DFT results

wurtzite AlN (space group P63mc), Mg on Al's site next to a vacancy of Al, charge 0, spin 1, about Cs symmetry, nucleus: Al with 4 N at 1.85 to 1.90 Å, 4.65 Å from the atom with the most spin, mean of 2 alike by DD-PBE0 on HSE06 geometries (remark: the ground state is unsure; may be spin-contaminated) → quadrupole coupling eQVzz/h of ²⁷Al 3.24 MHz, net spin on the atom (in its Voronoi cell) -0.003 electrons
alpha-alumina (space group #167), cadmium incorporated on the aluminum sublattice, charge +1, spin 1, about C3 symmetry, nucleus: Al with 6 O at 1.84 to 2.01 Å, 2.01 Å from the atom with the most spin by HSE06 → quadrupole coupling eQVzz/h of ²⁷Al 4.78 MHz, field-gradient asymmetry η 0.00, net spin on the atom (in its Voronoi cell) -0.007 electrons, net s spin on the atom (in its PAW sphere) -0.001 electrons, net p spin on the atom (in its PAW sphere) -0.003 electrons, net d spin on the atom (in its PAW sphere) -0.002 electrons